First-principles data

MgAlSiP₃ [Cc, monoclinic], (101) facet by r²SCAN => surface energy γ 0.95 J/m^2
Sc-Co-Ga-Al compound ScCoGa₂Al₁₁ [P4mm, tetragonal], (001) facet, NM calculation by PBEsol => surface energy γ 1.00 J/m^2